First-principles data

formula & symmetry & system & method & remark & result & experiment \\
\hline
Na$_{2}$PdO$_{2}$ & Cmc2$_{1}$, No. 36 & - & DFT-r2SCAN & doubtful & hole eff. mass (directional harmonic avg.) 2.698 m0 & - \\
GdAuZn$_{2}$Ga & I-4m2, No. 119 & - & DFT-r2SCAN & - & cell volume per atom 19 A^3/atom & - \\
Ga$_{4}$Se$_{2}$Te$_{3}$S & P1, No. 1 & - & BLYP & - & calculated VBM–CBM gap 0.8 eV & - \\
Ir2CuZn & P4mm & -1.5% uniaxial strain along [100] & vdW-DF2 & - & DOS within ~0.2 eV of E$_{F}$ 0.842 states/eV per atom; average v$_{F}$ 3.230 10⁵ m/s; energy relative to the unstrained structure 1.986 meV atom⁻¹; σ (uniaxial, tension positive) -2.995 GPa & - \\
tetragonal strontium molybdate & - & +4.5% biaxial strain in the (100) plane, other dimensions held & DFT-r2SCAN & - & calculated VBM–CBM gap 4.2 eV & - \\
BiTlSe$_{3}$ & R3m, No. 160 & - & r²SCAN+D3(BJ) & - & formation energy from the elements -0.3 eV/atom & - \\
AuCu4Sn & F-43m & - & TPSS & - & DOS within ~0.2 eV of E$_{F}$ 0.357 states/eV per atom & - \\
BaLa$_{3}$Pd & Pm-3m, No. 221 & - & DFT-PBEsol & - & bulk modulus B 34 GPa & - \\
Cd2ZnSe3 & Cc & - & vdW-DF2 & - & formation energy from the elements -0.7 eV/atom & - \\
B8 barium monoxide & - & - & WC & - & calculated VBM–CBM gap 2.5 eV & BaO (phase not stated): band gap = 3.98 eV (2 K, direct, at X) \\
Ba$_{2}$HfTiRh$_{2}$As$_{4}$ & C222, No. 21 & - & DFT-HSE06 & - & cell volume per atom 23 A^3/atom & - \\
Ta$_{4}$SnC$_{2}$P & P-6m2, No. 187 & - & DFT-r2SCAN & - & cell volume per atom 15 A^3/atom & - \\